First-principles data

1. Mn-Ga compound Mn2Ga5 in P4/mbm, no. 127, substitutional vanadium impurity at the Mn site, 1 of 12 replaced: PBEsol D(E) averaged from about 0.4 eV below to about 0.4 eV above E_F 0.461 states/eV per atom, spin polarization near the Fermi level -11.54 %, net spin magnetic moment per cell 23.31 Bohr magnetons, largest local magnetic moment (spin contribution) 2.341 Bohr magnetons
2. Rh-Pt-Ni-Al compound Rh2PtNiAl4 in R-3m, no. 166: PBEsol D(E) averaged from about 0.4 eV below to about 0.4 eV above E_F 0.500 states/eV per atom